First-principles data

With DFT (r2SCAN), we obtain for hydrogen on an interstitial interface site of a NiSi(100) film on Si(111) (0.65·10¹⁴ at./cm²) (remark: an idealized interface; this method failed its lab check) a dopant-induced shift of the electron Schottky barrier of 0.00 eV.